DFT results

[r2SCAN meta-GGA] MnPt2Cu (P4/mmm): d ln μ/d ln V of the magnetic moment μ = 0.52, bulk modulus (K) = 192 GPa
[r2SCAN meta-GGA] Sc2MnPt3Si4 (P-4m2): d ln μ/d ln V of the magnetic moment μ = 1.01, bulk modulus (K) = 152 GPa
[r2SCAN meta-GGA] GdZnIn (P6_3/mmc): d ln μ/d ln V of the magnetic moment μ = -0.02, bulk modulus (K) = 65.8 GPa
[r2SCAN meta-GGA] kagome FeSn (P6/mmm): d ln μ/d ln V of the magnetic moment μ = 0.87, bulk modulus (K) = 93.3 GPa